First-principles data

Calculations on an In2SbSe(111) slab (space group #123) with r2SCAN meta-GGA yield a γ_surf of 0.40 J m⁻².
With r2SCAN meta-GGA, we obtain for an In7AgRb2(104) slab (space group #115) a γ_surf of 0.46 J m⁻².
With r2SCAN meta-GGA, we obtain for a CuZr2Ge4(151) slab (space group #63) a γ_surf of 1.52 J m⁻².
With r2SCAN meta-GGA, we obtain for a Cu3Pd4(111) slab (space group #12) a γ_surf of 1.60 J m⁻².
Calculations on a HgTl2SiTe4(110) slab (space group #121) with r2SCAN+rVV10 (remark: may be polar) yield a γ_surf of 0.54 J m⁻².
Calculations on a Pt7GeS8O32(001) slab (space group #2) with r2SCAN meta-GGA (remark: may be polar) yield a γ_surf of 0.49 J m⁻².
With r2SCAN+rVV10, we obtain for a Sn4Ag3Se8(20-1) slab (space group #12) a γ_surf of 0.45 J m⁻².
Calculations on a Cr4Al3ZnMg4S16(111) slab (space group #10) with r2SCAN meta-GGA yield a γ_surf of 0.70 J m⁻².
Calculations on a Co3Fe3Si2(11-20) slab (space group #160) with r2SCAN meta-GGA yield a γ_surf of 2.42 J m⁻².
With r2SCAN meta-GGA, we obtain for an AlFe8(10-10) slab (space group #148) a γ_surf of 2.42 J m⁻².
With r2SCAN meta-GGA, we obtain for a Cu2AgSbS4(112) slab (space group #121) a γ_surf of 0.35 J m⁻².
With r2SCAN+rVV10, we obtain for a Sn2CdAs2(116) slab (space group #141) a γ_surf of 0.53 J m⁻².
With r2SCAN meta-GGA, we obtain for the (001) surface of Mg7Pt2Au2 (space group Imm2) a γ_surf of 1.01 J m⁻².
Calculations on a Hg2AgBS4(102) slab (space group #121) with r2SCAN meta-GGA yield a γ_surf of 0.26 J m⁻².
With r2SCAN meta-GGA, we obtain for a Sc5As4Te(010) slab (space group #71) a γ_surf of 0.59 J m⁻².
With r2SCAN meta-GGA, we obtain for a Zr3S(310) slab (space group #86) a γ_surf of 1.59 J m⁻².